Calculated properties

Within PET-MAD-S 1.6 (machine-learned potential), AgCs4Cu3Po4 [I-42m] is found to have an E_f of -0.50 eV atom⁻¹.
Within revTPSS, CSiZr2 [P6_3/mmc] (remark: doubtful: it includes the strain energy of another functional's geometry) is found to have an E_f of -0.92 eV atom⁻¹.